1. Cu6SnO8 (space group Fm-3m, #225), at p = 6 GPa: MACE-MPA-0 (machine-learned potential) volume per atom 12.8 Å³ per atom
2. TiVPtS6 (space group Cm, #8): r²SCAN+rVV10 magnetization M 0.11 μB per atom
3. γ-magnesium orthogermanate, at p = 10 GPa: HLE17 electron effective mass m* 0.38 m₀
4. CuBi (space group Pmma): LDA density of states within about 0.2 eV of the Fermi energy 0.336 states/eV per atom